DFT results

hexagonal HfZrCSb (P6_3mc)
functional: r2SCAN+rVV10
electronic density of states near the Fermi level (within about 0.2 eV): 0.465 states/eV per atom

triclinic TaNb3As4P4 (P1)
functional: optB88-vdW
remark: doubtful: it includes the strain energy of another functional's geometry
E_form: -0.58 eV atom⁻¹

monoclinic Ag2Sc2S3Se (C2), +2% isotropic strain within the (001) plane
functional: PET-OMAD-S (machine-learned potential)
volume per atom: 24.1 A^3/atom

tetragonal HfSH2 (I4mm), lattice parameters set to HfSeH2 values
functional: GGA-PBEsol
calculated Eg (direct): 0.836 eV

NaAsSe3 (C2/m)
functional: PET-OMat-S (machine-learned potential)
remark: doubtful: it relaxed to a cell whose proportions differ from the given one's by over 8%
bulk modulus: 13 GPa

tetragonal ScSbSe (P4/nmm), ε_[001] = +1.5%, uniaxial
functional: MACE-MPA-0 (machine-learned potential)
volume per atom: 24.5 A^3/atom

orthorhombic Lu2Mn3NiSn4 (C222)
functional: v2-sregTM
electronic density of states near the Fermi level (within about 0.2 eV): 0.733 states/eV per atom
DOS spin polarization near EF: -21.17 %
maximum site-projected spin moment: 3.166 Bohr magnetons

orthorhombic YGe3 (Cmcm)
functional: MACE-MPA-0 (machine-learned potential)
frequency of the lowest Γ-point optical mode (negative values denote imaginary frequencies): 14.57 cm⁻¹

Mg2Pb3S5 (R-3m), +2% uniaxial strain along [1-100], other dimensions held
functional: GGA-PBEsol
frequency of the lowest Γ-point optical mode (negative values denote imaginary frequencies): 37.05 cm⁻¹

monoclinic SrLi2GeS2Se2 (C2)
functional: r2SCAN meta-GGA
frequency of the lowest Γ-point optical mode (negative values denote imaginary frequencies): 86.53 cm⁻¹
relative permittivity εr (electronic contribution, averaged over directions): 4.908
direction-averaged n(0): 2.215

HgCd4SeTe4 (R3m), +1.5% biaxial strain in the (0001) plane
functional: SevenNet-l3i5 (machine-learned potential)
remark: without LO-TO splitting
highest phonon wavenumber at q = 0 (without LO–TO splitting): 164 cm⁻¹

tetragonal TaCo3Zn2 (P4/mmm)
functional: PET-OMat-S (machine-learned potential)
volume per atom: 12.8 A^3/atom

1T-niobium diselenide (P-3m1), uniaxial strain ∥ [1-100]: +1.5%, transverse dimensions constant
functional: GFN1-xTB (tight binding)
remark: without LO-TO splitting
highest phonon wavenumber at q = 0 (without LO–TO splitting): 267 cm⁻¹

rhombohedral La2CoNiO6 (R-3)
functional: GGA-PBEsol
remark: doubtful
volume per atom: 11.0 A^3/atom

tetragonal ordered Ta0.5Nb0.5C (I4_1/amd)
functional: BEEF-vdW
calculated VBM–CBM gap: 0.00 eV

trigonal Ta2Ti4C3N3 (P3m1)
functional: r2SCAN meta-GGA
electronic density of states near the Fermi level (within about 0.4 eV): 0.319 states/eV per atom